DFT results

Calculations on a neutral Zr vacancy (site 2 of 3) in Zr5S8 in R-3m, rhombohedral (26 atoms per supercell) with r²SCAN+D3(BJ) yield a near-Fermi-level density of states (DOS, window half-width ≈ 0.4 eV) of 0.242 states/eV per atom.